{"compound": "hexagonal Zn2Ti3O8", "space_group": "P63mc, #186", "method": "r²SCAN+U", "modulus of elasticity in shear [GPa]": 58, "tensile modulus [GPa]": 157}
{"compound": "Cd2P2Se6", "space_group": "R-3", "method": "r²SCAN+rVV10", "modulus of elasticity in shear [GPa]": 16, "tensile modulus [GPa]": 41}
{"compound": "tetragonal Ni8Ru", "space_group": "I4/mmm, #139", "method": "DFT (LDA)", "modulus of elasticity in shear [GPa]": 115, "tensile modulus [GPa]": 300}
{"compound": "tetragonal SrAg6Sn2", "space_group": "P4/mmm, #123", "method": "DFT-r2SCAN", "modulus of elasticity in shear [GPa]": 22, "tensile modulus [GPa]": 58}
{"compound": "orthorhombic Ba3Ga2Ge2", "space_group": "Immm, #71", "method": "DFT-r2SCAN", "modulus of elasticity in shear [GPa]": 24, "tensile modulus [GPa]": 59}
{"compound": "CoScTe", "space_group": "F-43m", "method": "r²SCAN+rVV10", "modulus of elasticity in shear [GPa]": 76, "tensile modulus [GPa]": 190}
{"compound": "PbTe2", "space_group": "I4/mcm", "method": "r²SCAN+rVV10", "modulus of elasticity in shear [GPa]": 18, "tensile modulus [GPa]": 46}
{"compound": "rhombohedral Zn2Ga2O5", "space_group": "R3m, #160", "method": "DFT-r2SCAN", "modulus of elasticity in shear [GPa]": 53, "tensile modulus [GPa]": 145}
{"compound": "tetragonal W2AlSi3", "space_group": "P4mm, #99", "method": "DFT-r2SCAN", "modulus of elasticity in shear [GPa]": 159, "tensile modulus [GPa]": 384}
{"compound": "tetragonal Ti3O4", "space_group": "I4/mmm, #139", "method": "DFT-r2SCAN", "modulus of elasticity in shear [GPa]": 121, "tensile modulus [GPa]": 310}
{"compound": "ErMn2Ge2", "space_group": "I4/mmm", "method": "DFT-r2SCAN", "modulus of elasticity in shear [GPa]": 49, "tensile modulus [GPa]": 124}
{"compound": "trigonal TbFe2Al", "space_group": "P-3m1, #164", "method": "DFT-r2SCAN", "modulus of elasticity in shear [GPa]": 51, "tensile modulus [GPa]": 129}
{"compound": "monoclinic CsAg5Te4", "space_group": "P2/c, #13", "method": "DFT-r2SCAN", "modulus of elasticity in shear [GPa]": 10, "tensile modulus [GPa]": 26}
{"compound": "tetragonal SrCaW2O8", "space_group": "I-4, #82", "method": "DFT-r2SCAN", "modulus of elasticity in shear [GPa]": 36, "tensile modulus [GPa]": 94}
{"compound": "tetragonal Ba3In2O5Cl2", "space_group": "I4/mmm, #139", "method": "r²SCAN+rVV10", "modulus of elasticity in shear [GPa]": 38, "tensile modulus [GPa]": 98}
{"compound": "rhombohedral CoSc7Cl12", "space_group": "R-3, #148", "method": "r²SCAN+rVV10", "modulus of elasticity in shear [GPa]": 22, "tensile modulus [GPa]": 53}